* ordered InTe0.5S0.5 [Pmn21]: AM05 hole conductivity effective mass (directional harmonic mean) 0.442 m0
* Na2HgSnSe4 [I-4]: DFT-PBEsol hole conductivity effective mass (directional harmonic mean) 0.447 m0, GH 5.90 GPa, isotropic Young's modulus in the Voigt–Reuss–Hill (VRH) scheme 16.37 GPa, second-order elastic constant C11 41.47 GPa, second-order elastic constant C12 24.77 GPa